compound, space group, functional, result
rubidium lithium vanadium selenide Rb2LiVSe4, "Fddd, No. 70", "the study of doping limits (r2SCAN+rVV10, against HSE06's band edges)", n-type doping limit below the conduction-band bottom 0.17 eV; p-type doping limit above the valence-band top 0.27 eV; higher doping limit 0.27 eV
B4C, Cm, "the study of doping limits (r2SCAN, against HSE06's band edges)", n-type doping limit below the conduction-band bottom 2.33 eV; p-type doping limit above the valence-band top -0.58 eV